Computed values

Calculations on B bound to the Ni vacancy in Ni2Al3 intermetallic (space group No. 164) with r²SCAN (remark: not checked against measurements; the lowest interstitial has a host atom off its site, which may take a high barrier to reach; in the undisturbed crystal it would dissolve less, bind to vacancies more strongly and perhaps move faster) yield a log₁₀ cv for 50% B trapping at 100 °C (cv in vacancies per host atom) of -18.0, a log₁₀ cv for 50% B trapping at 400 °C (cv in vacancies per host atom) of -9.9 and a log₁₀ cv for 50% B trapping at 800 °C (cv in vacancies per host atom) of -6.1.
With r2SCAN+rVV10 on rescaled r2SCAN geometries, we obtain for B bound to the Ti vacancy in titanium silicide TiSi2 (space group No. 63) (remark: not checked against measurements) a log₁₀ cv for 50% B trapping at 100 °C (cv in vacancies per host atom) of -13.2, a log₁₀ cv for 50% B trapping at 400 °C (cv in vacancies per host atom) of -7.9 and a log₁₀ cv for 50% B trapping at 800 °C (cv in vacancies per host atom) of -5.6.
With RPBE on rescaled r2SCAN geometries, we obtain for B bound to the Si vacancy in zirconium silicide ZrSi2 (space group No. 63) (energetically most favorable Si site) (remark: not checked against measurements) a log₁₀ cv for 50% B trapping at 100 °C (cv in vacancies per host atom) of -39.6, a log₁₀ cv for 50% B trapping at 400 °C (cv in vacancies per host atom) of -22.2 and a log₁₀ cv for 50% B trapping at 800 °C (cv in vacancies per host atom) of -14.1.